Crystal; Symmetry; Case; Theory; Remark; Result
low-density amorphous structure of InGaZnO₄ at 5.24 grams per cubic centimetre; -; "O atom (bonded to 1 In and 2 Ga; 2.84 Å from the defect) at an O vacancy holding one H (charge -1; as H on metal; the missing O was bonded to 2 Ga and 1 Zn; nearest metals Ga at 1.7 Å, Ga at 1.8 Å, Zn at 3.1 Å, Zn at 3.3 Å and In at 3.4 Å)"; LAK on r2SCAN geometries; "such values missed their lab check; a learned potential made the glass; metals trap two of the electrons, and in HSE06 such forms are almost never as stable as charge +1"; ¹⁷O quadrupolar coupling constant C_Q 4.11 MHz
Nb; #229; free-standing [111] nanowire (d = 0.75 nm), 7-atom repeat unit; r²SCAN; magnetic here, unlike the bulk, perhaps spuriously; Fermi-level DOS per atom 0.865 states/(eV atom)
GaN; -; titanium atom occupying a gallium lattice site, charge 0, spin 1/2, about Cs symmetry, nucleus: Ga with 4 N at 1.93 to 1.95 Å, 3.23 Å from the atom with the most spin, mean of 2 alike; PBEsol on HSE06 geometries; -; "nuclear quadrupole coupling constant (NQCC) of gallium-69 2.11 MHz; atomic spin population (Voronoi partitioning) 0.008 electrons"
SiHCH₃(ads) on Mo₅Si₃(110) with Si termination; -; -; rev-vdW-DF2; some starts fell apart, so it may be short-lived; "d_min(Si–Mo), adsorbate Si to surface Mo 2.40 Å; d_min(Si_ads-Si_surf) 2.46 Å; d_min(H–Mo), adsorbate H to surface Mo 1.83 Å; C–H bond length in the adsorbate 1.10 Å; C–Si bond length in the adsorbate 1.87 Å; Si–H bond length in the adsorbate 1.65 Å"
Mo(110)-(2×1) with 0.5 ML of O in threefold hollow sites; -; "C atom (bonded to 3 H and Si; one of 2 alike) of intact adsorbed SiMe2(NMe2)2, θ = 0.89 nm⁻²"; RPBE ΔSCF on r2SCAN+rVV10 geometries; "not checked against measurements; the hole is probably overscreened in this small cell"; E_B(C 1s) + Φ(adsorbate-free surface) − E_B(C 1s, C bonded to 3 H and Si in SiMe2(NMe2)2 gas) -0.60 eV
Hf₀.₅Zr₀.₅O₂ + 6.25 at.% Ti (cation basis), orthorhombic Pbca, antipolar; -; film constrained in plane to the (111) net of the polar phase, biaxially strained by -3%, own lowest-energy orientation, alloy modeled by one Hf₁₅Zr₁₅Ti₂O₆₄ SQS; PBEsol; not checked against measurements; relative energy with respect to the ferroelectric Pca2_1 film -24.1 meV per formula unit
Be-doped, O-deficient tetragonal HfO₂ (P42/nmc) with Be on 3.12% of cation sites and compensating vacancies on 1.56% of O sites; -; fully relaxed Hf₃₁BeO₆₃ supercell, one special quasi-random structure; PBEsol; "not checked against measurements; the tetragonal cell is distorted, and is tetragonal only on average"; "smallest pseudocubic lattice constant 5.050 Å; length of the middle pseudocubic axis 5.056 Å; longest cell edge in the pseudocubic setting 5.164 Å"
amorphous Al₂O₃ surface with an OH density of 7.2 nm⁻²; -; "MoO2Cl2 adsorbed on a full inhibitor layer of pivalic acid (bound by tBuCOOH + OH* → C5H9O2* + H2O; 3.6 per nm²), cell footprint 1.11 nm²"; r2SCAN+rVV10; "one patch of a glass that a learned potential made; the slab has a lower form"; "shortest Cl–H distance between the molecule and an inhibitor (Cl in the molecule, H in the inhibitor) 2.95 Å; Mo height of the precursor above the pristine layer's top heavy atom 2.7 Å; Bader charge of the adsorbate -0.01 e"
Al-doped rutile TiO₂ with 2 Al replacing Ti and 1 O vacancy per 16 formula units; -; lowest arrangement found, (001) film at -1% biaxial strain, space group Fmm2, the ideal rutile cell's axes a ≤ b; LDA; "the same calculation in r2SCAN+rVV10 missed its lab check; the rutile cell can't hold a distortion that may lower it; functionals disagree on whether it's polar; the cell is polar, so this may be a frozen ferroelectric's response; r2SCAN+rVV10 missed a lab check of how strain shifts anatase's soft mode; undoped rutile TiO2 comes out much too soft"; "soft-mode frequency along the a axis 89 1/cm; b-axis soft-mode frequency 89 1/cm; polar soft-mode frequency ω_SM along c 64 1/cm; soft-mode fraction of the ionic dielectric constant along a 0.29; soft-mode fraction of the ionic dielectric tensor component ε_ion,bb 0.29; soft-mode fraction of the ionic dielectric constant along c 0.55"
gaseous SiCl(OMe)3; -; name: chlorotrimethoxysilane; r2SCAN-D4//ωB97X-D3(BJ); not checked against measurements; "vertical ionization energy 9.85 eV; adiabatic ionization potential 9.41 eV"
alpha-quartz SiO₂; #154; carbon atom occupying an oxygen lattice site neighboring a nitrogen atom occupying an oxygen lattice site, charge 0, spin 1/2, about C1 symmetry, nucleus: Si with 3 O at 1.62 to 1.64 Å and 1 C at 1.87 Å, 1.87 Å from the atom with the most spin; r2SCAN on HSE06 geometries; the isotropic part lacks core polarization; "isotropic HFCC of ²⁹Si 32.5 MHz; b(²⁹Si) (A∥ = a + 2b) -3.32 MHz"
gaseous FeH2(CO); -; name: carbonyldihydridoiron; PBE0-D3(BJ)//ωB97X-D3(BJ); a ground state's spin is unsure; spin-state splitting E_triplet − E_quintet (no ZPE) 0.10 eV
freestanding HfO₂ membrane with (001) faces and 6 cation layers, derived from the monoclinic P21/c polymorph; -; 2 HF(ads) per side per cell, cell area 26 Å²; r2SCAN+rVV10; "not checked against measurements; sensitive to the arrangement of H"; "mean length of the bonds from μ_2-OH to cations on the higher-vacuum-level face 2.10 Å; mean Bader charge on OH coordinated to 2 cations on the higher-vacuum-level side -0.63 e"
a-InGaZnO (In:Ga:Zn = 5:1:3); -; "O atom (bonded to 3 In and 1 Zn; 3.73 Å from the defect) at an O vacancy (charge +2; the missing O was bonded to 4 In; nearest metals In at 2.1 Å, In at 2.4 Å, In at 2.5 Å, In at 2.6 Å and Zn at 3.7 Å)"; HSE06 on r2SCAN geometries; "such values missed their lab check; a learned potential made the glass"; ¹⁷O quadrupolar coupling constant C_Q 3.23 MHz
β-Si₃N₄; #176; sulfur atom occupying a nitrogen lattice site, lowest formation energy configuration for each q; HSE06; not checked against measurements; "change in defect formation energy at -1.5% volumetric strain under hydrostatic deformation, charge state -3, Fermi level at the VBM 38 meV; change in defect formation energy at +1.5% volumetric strain under hydrostatic deformation, charge state -3, Fermi level at the VBM -57 meV; ΔE_form (-2% biaxial strain, (001) plane, q = -3, E_F at VBM) -478 meV; ΔE_form (+2% biaxial strain, (001) plane, q = -3, E_F at VBM) 353 meV; E_form(ε = -1%) − E_form(ε = 0), uniaxial σ ∥ [100], q = -3, E_F = E_V, lowest-energy orientation -125 meV; E_form(ε = +1%) − E_form(ε = 0), uniaxial σ ∥ [100], q = -3, E_F = E_V, lowest-energy orientation -4 meV"
H-covered diamond(111); -; reaction CH3(g) + H* → CH4(g) (abstraction by a radical) at a surface C atom, cell cross-section 0.88 nm² parallel to the surface; transition-state theory on RPBE//r2SCAN+rVV10; r2SCAN+rVV10 missed its lab check on barriers; "log10 r (r in s⁻¹ per free site), from the gas phase at 1 Torr and 700 °C 1.2; log10 r (r in s⁻¹ per free site), from the gas phase at 1 Torr and 900 °C 1.8; log10 r (r in s⁻¹ per free site), from the gas phase at 1 Torr and 1100 °C 2.2"